[PBEsol+DMFT] ZnNi2Sc2 [Immm, No. 71], -0.75% isotropic strain within the (010) plane: largest lasting moment of a d shell in the paramagnet = 0.027 μB, largest instantaneous moment of a d shell = 0.986 μB, mass enhancement of the quasiparticles = 1.079
[DFT (LDA)] Ru2ReSb [I4/mmm, No. 139]: volume = 15.1 Å³ per atom
[BEEF-vdW] Ga5CoHf [P4/mmm, No. 123]: energy of formation = -0.32 eV per atom
[vdW-DF2] CdSr2GeN [P21/m, No. 11], -2% isotropic strain within the (001) plane: density of states within about 0.2 eV of the Fermi level = 0.438 states/eV per atom